Computed values

When the initial uptake of MoF6 with no inhibitor on Si0.5Ge0.5(100), with OH on each dimer's Si and H on its Ge, on alternate sides of the row versus amorphous Si3N4 with 4.3 NH2 and 4.3 NH per nm² (p_precursor = 10 Pa) is calculated with transition-state theory on rev-vdW-DF2//r²SCAN+rVV10 (no better than guessing on published processes) (remark: this method missed its lab check on sticking probabilities; first steps on ideal surfaces, not a film's selectivity; one patch of a glass that a learned potential made; the slab has a lower form; this approach missed its lab check on selectivity), the log₁₀ of the hydroxylated SiGe-to-Si3N4 uptake rate ratio at 250 °C is 0.5, the log₁₀ of the hydroxylated SiGe-to-Si3N4 uptake rate ratio at 400 °C is 0.6 and the log₁₀ of the hydroxylated SiGe-to-Si3N4 uptake rate ratio at 550 °C is 0.7.